DFT results

manganese titanium sulfide Mn2TiS4 (C2/m), (010) surface plane, 4.9-Å-thick slab by r2SCAN (remark: doubtful) => CBM depth below vacuum 5.35 eV
ScGeTaO6 (P42nm), (100) surface plane, 9.3-Å-thick slab by rVV10 => CBM depth below vacuum 5.21 eV